Simulation summary

## NiSO$_4$ (nickel sulfate) [#11]
r2SCAN+U+rVV10 results
effective mass of electrons: 13.00 m_e